When the complex formed by a vacancy on the O sublattice and Ga on the Ti site (V_O–Ga_Ti) in rutile TiO2 (charge 0, spin 1/2, about C1 symmetry, nucleus: O with 3 Ti at 1.85 to 2.02 Å, 2.02 Å from the atom with the most spin) is calculated with DD-PBE0 on HSE06 geometries (remark: the defect's images may have set the spin's place), the ¹⁷O isotropic hyperfine coupling constant is 5.62 MHz, the A_dip(¹⁷O) (A∥ = A_iso + 2A_dip) is -2.69 MHz, the e²qQ/h for ¹⁷O is 1.19 MHz and the Voronoi spin population of the atom is 0.012 electrons.

When the complex formed by Y on the Zr site and N on the O site (Y_Zr–N_O) in monoclinic ZrO2 [P21/c] (charge +3, spin 1/2, on the O site with 3 Zr at a mean 2.09 Å, about C1 symmetry, nucleus: O with 4 Zr at 2.13 to 2.27 Å, 2.56 Å from the atom with the most spin) is calculated with PBEsol on HSE06 geometries, the ¹⁷O isotropic hyperfine coupling constant is -8.97 MHz, the A_dip(¹⁷O) (A∥ = A_iso + 2A_dip) is -3.57 MHz, the e²qQ/h for ¹⁷O is -1.05 MHz and the Voronoi spin population of the atom is 0.022 electrons.

When the complex formed by S on the O site and Ge on the Si site (S_O–Ge_Si) in α-quartz SiO2 (charge +1, spin 1/2, about C1 symmetry, nucleus: O with 2 Si at 1.62 to 1.63 Å, 3.04 Å from the atom with the most spin) is calculated with HSE06, the ¹⁷O isotropic hyperfine coupling constant is -12.3 MHz, the A_dip(¹⁷O) (A∥ = A_iso + 2A_dip) is -4.56 MHz, the e²qQ/h for ¹⁷O is -5.28 MHz, the asymmetry parameter of the electric-field-gradient (EFG) tensor is 0.36, the Voronoi spin population of the atom is 0.029 electrons and the PAW-sphere s spin population of the atom is 0.002 electrons.

We ran DD-PBE0 on HSE06 geometries on S on O's site next to Ta on Hf's site in monoclinic HfO2 [P21/c] (charge -1, spin 1, on the O site with 3 Hf at a mean 2.08 Å, about C1 symmetry, nucleus: O with 3 Hf at 2.12 to 2.24 Å and 1 Ta at 2.16 Å, 2.16 Å from the atom with the most spin) and found that its ¹⁷O isotropic hyperfine coupling constant is 0.05 MHz, its A_dip(¹⁷O) (A∥ = A_iso + 2A_dip) is -2.67 MHz, its e²qQ/h for ¹⁷O is -0.78 MHz and its Voronoi spin population of the atom is 0.081 electrons.

When the complex formed by N on the O site and Ag on the Zn site (N_O–Ag_Zn) in wurtzite ZnO (charge +1, spin 1/2, about Cs symmetry, nucleus: O with 1 N at 1.27 Å and 2 Zn at 2.10 Å, 1.27 Å from the atom with the most spin) is calculated with PBEsol on HSE06 geometries (remark: this charge is never the stable one; the ground state is unsure), the ¹⁷O isotropic hyperfine coupling constant is -11.6 MHz, the A_dip(¹⁷O) (A∥ = A_iso + 2A_dip) is 24.3 MHz, the e²qQ/h for ¹⁷O is -7.72 MHz and the Voronoi spin population of the atom is 0.265 electrons.

We ran HSE06 on Tc on Mg's site in MgO [Fm-3m] (charge +2, spin 3/2, about Oh symmetry, nucleus: O with 1 Tc at 2.02 Å and 5 Mg at 2.15 to 2.24 Å, 2.02 Å from the atom with the most spin, mean of 6 alike) and found that its ¹⁷O isotropic hyperfine coupling constant is -1.65 MHz, its A_dip(¹⁷O) (A∥ = A_iso + 2A_dip) is 3.08 MHz, its e²qQ/h for ¹⁷O is -3.00 MHz, its asymmetry parameter of the electric-field-gradient (EFG) tensor is 0.00, its Voronoi spin population of the atom is 0.097 electrons and its PAW-sphere s spin population of the atom is 0.001 electrons.

When N on the O site (N_O) in cubic In2O3 (charge +2, spin 1/2, about C1 symmetry, nucleus: O with 1 N at 1.39 Å and 2 In at 2.21 to 2.48 Å, 1.39 Å from the atom with the most spin) is calculated with DD-PBE0 on HSE06 geometries, the ¹⁷O isotropic hyperfine coupling constant is -25.3 MHz, the A_dip(¹⁷O) (A∥ = A_iso + 2A_dip) is -46.7 MHz, the e²qQ/h for ¹⁷O is -10.8 MHz and the Voronoi spin population of the atom is 0.256 electrons.

We ran r²SCAN on HSE06 geometries on the complex formed by Si on the Ga site and C on the O site (Si_Ga–C_O) in beta-Ga2O3 [C2/m] (charge 0, spin 1/2, on the Ga site with 4 O at a mean 1.84 Å and the O site with 3 Ga at a mean 1.87 Å, about C1 symmetry, nucleus: O with 3 Ga at 1.85 to 1.94 Å, 2.97 Å from the atom with the most spin) (remark: in a test radical the isotropic part was over 25% off the all-electron value) and found that its ¹⁷O isotropic hyperfine coupling constant is -11.1 MHz and its A_dip(¹⁷O) (A∥ = A_iso + 2A_dip) is -4.80 MHz.

When Ag at an interstitial site (Ag_i) in alpha-Al2O3 [R-3c] (charge +2, spin 1/2, about Ci symmetry, nucleus: O with 4 Al at 1.84 to 1.98 Å, 4.63 Å from the atom with the most spin, mean of 2 alike) is calculated with HSE06, the ¹⁷O isotropic hyperfine coupling constant is -1.98 MHz, the A_dip(¹⁷O) (A∥ = A_iso + 2A_dip) is -1.04 MHz, the e²qQ/h for ¹⁷O is 2.34 MHz, the asymmetry parameter of the electric-field-gradient (EFG) tensor is 0.55, the Voronoi spin population of the atom is 0.005 electrons and the site-projected net spin of p character (PAW sphere) is 0.005 electrons.

When Y on the La site (Y_La) in hexagonal La2O3 (charge +1, spin 1/2, about C1 symmetry, nucleus: O with 1 Y at 2.26 Å and 3 La at 2.38 to 2.49 Å, 3.01 Å from the atom with the most spin) is calculated with DD-PBE0 on HSE06 geometries, the ¹⁷O isotropic hyperfine coupling constant is -3.81 MHz, the A_dip(¹⁷O) (A∥ = A_iso + 2A_dip) is -6.04 MHz, the e²qQ/h for ¹⁷O is -1.05 MHz and the Voronoi spin population of the atom is 0.033 electrons.

When N on O's site next to Ti on Hf's site in HfSiO4 [I41/amd] (charge 0, spin 1/2, about Cs symmetry, nucleus: O with 1 Si at 1.63 Å and 2 Hf at 2.11 to 2.28 Å, 2.86 Å from the atom with the most spin, mean of 2 alike) is calculated with HSE06, the ¹⁷O isotropic hyperfine coupling constant is -6.22 MHz, the A_dip(¹⁷O) (A∥ = A_iso + 2A_dip) is -3.14 MHz, the Voronoi spin population of the atom is 0.018 electrons, the PAW-sphere s spin population of the atom is 0.001 electrons and the site-projected net spin of p character (PAW sphere) is 0.014 electrons.

We ran PBEsol on HSE06 geometries on the complex formed by La on the Hf site and Ga on the Hf site (La_Hf–Ga_Hf) in HfZrO4 [Pc] (polar orthorhombic phase, Hf and Zr in alternate (001) planes, charge -1, spin 1/2, about C1 symmetry, nucleus: O with 2 Hf at 2.07 to 2.12 Å and 1 Zr at 2.15 Å, 2.62 Å from the atom with the most spin) (remark: this charge is never the stable one) and found that its ¹⁷O isotropic hyperfine coupling constant is -5.88 MHz, its A_dip(¹⁷O) (A∥ = A_iso + 2A_dip) is -10.4 MHz, its e²qQ/h for ¹⁷O is 1.14 MHz and its Voronoi spin population of the atom is 0.066 electrons.

When W on In's site next to a vacancy of Ga in InGaZnO4 [P2/m] (Ga and Zn ordered in rows, charge -1, spin 1/2, on the In site with 6 O at a mean 2.19 Å, about C1 symmetry, nucleus: O with 1 W at 1.98 Å, 1 Zn at 2.08 Å and 2 In at 2.22 to 2.23 Å, 1.98 Å from the atom with the most spin) is calculated with HSE06 (remark: sensitive to the k-mesh), the ¹⁷O isotropic hyperfine coupling constant is -1.74 MHz, the A_dip(¹⁷O) (A∥ = A_iso + 2A_dip) is -6.73 MHz, the e²qQ/h for ¹⁷O is 1.43 MHz, the asymmetry parameter of the electric-field-gradient (EFG) tensor is 0.45, the Voronoi spin population of the atom is 0.050 electrons and the site-projected net spin of p character (PAW sphere) is 0.017 electrons.

We ran HSE06 on Pt on the Ti site (Pt_Ti) in tetragonal SrTiO3 (charge -1, spin 1/2, about C1 symmetry, nucleus: O with 1 Ti at 1.79 Å, 1 Pt at 2.17 Å and 3 Sr at 2.54 to 2.77 Å, 2.17 Å from the atom with the most spin) (remark: some of the distortion may be the host's own) and found that its ¹⁷O isotropic hyperfine coupling constant is -134 MHz, its A_dip(¹⁷O) (A∥ = A_iso + 2A_dip) is -16.2 MHz, its e²qQ/h for ¹⁷O is -2.67 MHz, its asymmetry parameter of the electric-field-gradient (EFG) tensor is 0.20, its Voronoi spin population of the atom is 0.110 electrons and its PAW-sphere s spin population of the atom is 0.015 electrons.

When the complex formed by Hf on the Y site and Hf on the Y site (Hf_Y–Hf_Y) in cubic Y2O3 [Ia-3] (charge -1, spin 1/2, on the Y site with 6 O at a mean 2.28 Å and the Y site with 6 O at a mean 2.28 Å, about C1 symmetry, nucleus: O with 4 Y at 2.23 to 2.27 Å, 4.42 Å from the atom with the most spin) is calculated with DD-PBE0 on HSE06 geometries, the ¹⁷O isotropic hyperfine coupling constant is -14.0 MHz, the A_dip(¹⁷O) (A∥ = A_iso + 2A_dip) is -3.32 MHz, the e²qQ/h for ¹⁷O is -0.92 MHz and the Voronoi spin population of the atom is 0.063 electrons.

We ran DD-PBE0 on HSE06 geometries on Y on the Ge site (Y_Ge) in α-quartz GeO2 [P3121] (charge +1, spin 1, about C1 symmetry, nucleus: O with 1 Ge at 1.70 Å and 1 Y at 2.01 Å, 3.03 Å from the atom with the most spin) (remark: a lower, rearranged state exists; the ground state is unsure) and found that its ¹⁷O isotropic hyperfine coupling constant is -1.40 MHz, its A_dip(¹⁷O) (A∥ = A_iso + 2A_dip) is -1.36 MHz, its e²qQ/h for ¹⁷O is -5.36 MHz and its Voronoi spin population of the atom is 0.013 electrons.

We ran DD-PBE0 on HSE06 geometries on Ru on the Sn site (Ru_Sn) in rutile SnO2 (charge 0, spin 1, about D2h symmetry, nucleus: O with 3 Sn at 2.05 to 2.06 Å, 3.81 Å from the atom with the most spin, mean of 4 alike) and found that its ¹⁷O isotropic hyperfine coupling constant is -0.86 MHz, its A_dip(¹⁷O) (A∥ = A_iso + 2A_dip) is -0.34 MHz, its e²qQ/h for ¹⁷O is 6.53 MHz and its Voronoi spin population of the atom is 0.002 electrons.